Computed values

rVV10 run on rhombohedral ordered Ge₀.₅Si₀.₅CrTe₃ (R3) finished: lattice constant a = 6.939 Å, lattice constant c = 20.66 Å, density = 5.611 g/cm³, mean distance to the nearest neighbour = 2.597 Å
r2SCAN run on monoclinic Hf₂TiNbN₄ (P2/m) finished: lattice constant a = 5.395 Å, lattice constant b = 3.136 Å, lattice constant c = 5.456 Å, density = 10.57 g/cm³, mean distance to the nearest neighbour = 2.202 Å
PBE run on monoclinic Lu₄AlNbO₁₀ (Cc), +1.5% biaxial strain in the (001) plane finished: lattice constant a = 15.08 Å, lattice constant b = 6.957 Å, lattice constant c = 10.59 Å, density = 6.897 g/cm³, mean distance to the nearest neighbour = 1.942 Å, shortest distance from Al to its first shell of neighbours = 1.779 Å
r2SCAN+D3(BJ) run on orthorhombic NbW₃S₈ (Imm2), -2% biaxial strain in the (010) plane finished: lattice constant a = 3.146 Å, lattice constant b = 24.62 Å, lattice constant c = 5.456 Å, density = 7.080 g/cm³, mean distance to the nearest neighbour = 2.399 Å, shortest distance from S to its first shell of neighbours = 2.391 Å